{"compound": "hydroxylated α-Al2O3(0001), with 15.3 bridging OH per nm²", "system": "C atom (bonded to 3 H and N; one of 2 alike) of intact adsorbed AlH3(NEtMe2), coverage 0.73 per nm²", "method": "r²SCAN ΔSCF on r²SCAN+rVV10 geometries", "remark": "not checked against measurements", "core-level C 1s binding-energy shift (relative to C bonded to 3 H and N in gaseous AlH3(NEtMe2)) [eV]": -1.24, "initial-state part of the C 1s shift (relative to C bonded to 3 H and N in gaseous AlH3(NEtMe2)) [eV]": -0.58, "final-state (screening) part of the C 1s shift (relative to C bonded to 3 H and N in gaseous AlH3(NEtMe2)) [eV]": -0.66}
{"compound": "non-crystalline In–Ga–Zn oxide with [In]:[Ga]:[Zn] = 1:2:1", "system": "Zn atom (bonded to 4 O; 3.69 Å from the defect) at an O vacancy holding one H (charge +1; as H on metal; the missing O was bonded to 1 In, 1 Ga and 1 Zn; nearest metals Zn at 2.0 Å, Ga at 2.0 Å, In at 2.9 Å, Ga at 3.1 Å and Ga at 3.2 Å)", "method": "LAK on r²SCAN geometries", "remark": "such values missed their lab check; a learned potential made the glass", "C_Q (e²qQ/h) of ⁶⁷Zn [MHz]": 45.9}
{"compound": "hydroxylated (-111) surface of monoclinic HfO2 with 2.3 terminal OH/nm² and 2.3 bridging OH/nm²", "system": "band of the antisymmetric Hf-O stretch of O bonded to C and two Hf (mixed with the symmetric Hf-O stretch of OH bonded to two Hf; one mode per cell) at the reacting site after the step O-H* + Hf(OMe)4 → O-Hf(OMe)3* + MeOH, 1.3 nm² supercell", "method": "GGA-PBEsol", "remark": "the product may have lower forms", "average length of the bonds undergoing the stretching vibration [Å]": 2.061}
{"compound": "Al(C2H5)2(CH3) + Zn(C2H5)2 → Al(C2H5)3 + Zn(C2H5)(CH3) (gas-phase ligand exchange)", "method": "PW6B95-D3(BJ)//ωB97X-D3(BJ)", "remark": "not checked against measurements", "reaction enthalpy ΔHr (298 K) [kJ/mol]": -2.5}
{"compound": "Rh at the Cu(111)/β-Si3N4(0001) coincidence interface", "system": "0.50 nm² of interface per solute atom, surface cell ratio 9:1, relative rotation 0°, residual Si3N4 strain -0.3% / -0.3%", "method": "GGA-PBEsol", "remark": "the same calculation in r2SCAN missed its lab check; an idealized interface, with no sites tried inside the Si3N4; the conductor would break within itself first; the fracture surfaces are metastable", "free-surface minus interface segregation energy per solute atom (Rice-Wang, negative = embrittling), with the solute on the Cu fracture surface [eV]": 0.38}
{"compound": "cleavage of the W–O bond by H2SO4 in water for the WO2(OH)-OWO2OH cluster model of WO3", "system": "1 M pre-complexed etchant, +3 explicit H2O, new metal-ligand bond forms first", "method": "PBE0-D3(BJ)/SMD//B3LYP-D4", "remark": "this method missed its lab check; the change with temperature is unreliable; the metal has fewer neighbors than in many solids, so may react far more easily than its film; the metal may hold too few waters; ωB97M-V's barriers on metals are below measured ones; forms with a further bridge, which can be much lower, were left out", "log10 of the per-bond transition state theory rate in s⁻¹ at 80 °C with 1 M preformed etchant complex": 7.8, "log10 of the per-bond transition state theory rate in s⁻¹ at 160 °C with 1 M preformed etchant complex": 8.9}
{"compound": "clean gold (111) surface", "system": "ordered monolayer of the carboxylic acid C7HF5O2 (R-COOH → RCOO* + ½ H2, R = pentafluorophenyl), molecules packed at 2.75 per nm², 1 to a cell", "method": "rev-vdW-DF2", "remark": "not checked against measurements; without the herringbone reconstruction", "ΔE_rxn per molecule (vs uncoated surface + gas, negative if favourable) [eV]": 0.01, "area-normalised energy of reaction between the uncoated substrate and the vapour (negative when exothermic) [eV/nm²]": 0.0, "Φ_bare [eV]": 5.48}
{"compound": "an O vacancy near the interface of orthorhombic HfO2(100) on amorphous Al2O3", "system": "1.0 Å into the amorphous Al2O3 from interface 2, at a site bonded to 2 Al + 1 Hf", "method": "HSE", "remark": "one site in one model; a lower structure may be missing; this method missed its lab check", "vertical +2 → +1 transition level above the valence band maximum of orthorhombic HfO2 [eV]": 4.97, "relaxation energy after the vertical transition from charge +2 to +1 [eV]": 1.54, "vertical +1 → +2 transition level above the valence band maximum of orthorhombic HfO2 [eV]": 1.81, "relaxation energy after the vertical transition from charge +1 to +2 [eV]": 1.62, "offset ΔQ of the potential energy minima in the configuration coordinate diagram, +2/+1 [amu^½ Å]": 3.9}
{"compound": "elementary step H2O* → OH* + H* on the Ru(10-15) surface precovered by 2.4 Me-amd nm⁻²", "system": "1.69 nm² cell, Me-amd: N,N'-dimethylacetamidinate", "method": "harmonic transition-state theory on r²SCAN+rVV10//rev-vdW-DF2", "remark": "the same calculation in rev-vdW-DF2 missed its lab check on clean surfaces' barriers", "log₁₀ of the forward rate constant kf (s⁻¹) at 200 °C": 7.0, "log₁₀ of the forward rate constant kf (s⁻¹) at 300 °C": 8.0, "log₁₀ of the forward rate constant kf (s⁻¹) at 400 °C": 8.7, "common logarithm of the rate constant of the back reaction in s⁻¹ per site, at 300 °C and unit coverages": 0.6}
{"compound": "the reaction AlH2(EtCp)* → AlH2* + (EtCp)* on Al/Ru-terminated RuAl(110)", "method": "rev-vdW-DF2", "remark": "this method missed its lab check; close to its periodic image, so may depend on the cell's size; the barrier may be too low, as DFT didn't follow the whole path", "apparent activation barrier, referenced to the gas-phase reactant [eV]": -3.18}
{"compound": "diamond cubic Si", "space_group": "Fd-3m", "system": "Pt on Si's site next to Sb on Si's site, charge 0, spin 1/2, about Cs symmetry, nucleus: Si with 1 Pt at 2.30 Å and 3 Si at 2.32 to 2.41 Å, 2.3 Å from the atom with the most spin, mean of 2 alike", "method": "DD-PBE0 on HSE06 geometries", "remark": "rough, as it's sensitive to the k-mesh; the isotropic part lacks core polarization", "²⁹Si isotropic hyperfine coupling constant [MHz]": -11.1, "A_dip(²⁹Si) (A∥ = A_iso + 2A_dip) [MHz]": -4.35}
{"compound": "gaseous Ru(Me-amd)(CO)2", "system": "name: dicarbonyl(N,N'-dimethylacetamidinato)ruthenium", "method": "binary-encounter-Bethe (BEB) theory on G0W0 levels//ωB97X-D3(BJ)", "remark": "not checked against measurements", "total ionisation cross section σ_ion for 8 eV electrons [Å²]": 0.0905, "total ionisation cross section σ_ion for 10 eV electrons [Å²]": 0.924, "total ionisation cross section σ_ion for 12 eV electrons [Å²]": 2.34, "total ionisation cross section σ_ion for 15 eV electrons [Å²]": 4.80, "total ionisation cross section σ_ion for 20 eV electrons [Å²]": 10.7, "total ionisation cross section σ_ion for 30 eV electrons [Å²]": 19.3}